DFT results

According to HSE06, a (110)-oriented ZnScCrS4 surface [Imma, No. 74] (outermost layer a half layer of Zn, subsurface S, from the bulk band edges) has an electron affinity of 4.30 eV.
According to r2SCAN, a (131)-oriented Hf6C5N surface [C2/m, No. 12] (outermost layer Hf6C5N, subsurface Hf6C5N) has an isotropic surface stress f (tensile positive) of 3.2 N/m.
At the r2SCAN level, a (023)-oriented Pd5Ge surface [C2/m, No. 12] (outermost layer PdGe, subsurface 8 Pd) shows an isotropic surface stress f (tensile positive) of 2.1 N/m.
According to r2SCAN, a (101)-oriented CuGaAl4Se8 surface [P-42m, No. 111] (outermost layer 2 Se, subsurface 2 Al) has an energy of filled surface states above the top of the valence band of 0.18 eV and an isotropic surface stress f (tensile positive) of 0.2 N/m.
According to r2SCAN, a statistically disordered mixed crystal of Zr0.75Nb0.25O2 [P2_1/c, No. 14] has an average volume per atom of 11.6 Å³/atom.
According to r2SCAN+rVV10 with HSE06 band edges, S on P's site in CdInPS [R3m] (in the growth that favours it most) has an E_form at the VBM (q = +1) of -0.96 eV and an E_form at the VBM (q = 0) of 0.60 eV.
At the HSE06 level, a (21-30)-oriented ScGaO3 surface [P6_3cm, No. 185] (outermost layer a half layer of O, subsurface 0.5 Ga (out of ScGaO), a half layer of O, ScGa0.5O2 (out of ScGaO3) and ScGaO3, from the bulk band edges) shows an electron affinity of 2.31 eV.
According to r2SCAN+rVV10, a (010)-oriented C14H28Cu2O20 surface [P-1, No. 2] (outermost layer HO (out of H2O), subsurface H (out of H2O) and H, from the bulk band edges) has an electron affinity of 4.17 eV.
According to r2SCAN, CuAu-ordered copper indium sulfide has a theoretical minimum direct band gap of 0.32 eV. As measured, CuInS2 (tetragonal, I-42d) has a band gap of 1.5 eV (direct).
At the r2SCAN level, a (0001)-oriented calcium titanium phosphate surface [R-3, No. 148] (outermost layer Ti, subsurface 3 O, from the bulk band edges) shows an E_vac − E_VBM of 8.23 eV.
At the DD-RSH-CAM level, a native Bi interstitial in Bi3InO6 [R-3, No. 148] shows a (3+/5+) level relative to the valence band maximum of 1.43 eV, a (3+/5+) level's depth below the conduction band minimum of 2.58 eV, a (+/3+) level relative to the valence band maximum of 2.59 eV and a (+/3+) level's depth below the conduction band minimum of 1.41 eV.
According to r2SCAN, a (100)-oriented silver vanadium phosphorus oxide surface [C2/m, No. 12] (outermost layer O, subsurface O) has an energy of filled surface states above the top of the valence band of 0.27 eV and an isotropic surface stress f (tensile positive) of 0.2 N/m.
At the r2SCAN+rVV10 with HSE06 band edges level, Al on Si's site in SiSeS [C2/m] (in the growth that favours it most) (remark: further charges may be stable) shows an E_form at the VBM (q = 0) of 0.82 eV and an E_form at the VBM (q = -1) of 1.87 eV.
According to r2SCAN with HSE06 band edges, substitutional Na on the Sr site in rock-salt strontium oxide (remark: further charges may be stable) has a (-/0) level relative to the valence band maximum of 0.82 eV and a (-/0) level's depth below the conduction band minimum of 3.97 eV.
According to HSE06, a (010)-oriented Ag2Mg2SeO6 surface [C2/m, No. 12] (outermost layer AgMg, subsurface 2 O, from the bulk band edges) has an E_vac − E_VBM of 4.93 eV.
At the HSE06 level, a random alloy of YTi0.5Mn0.5O3 [Pnma] shows a theoretical bandgap energy of 1.15 eV.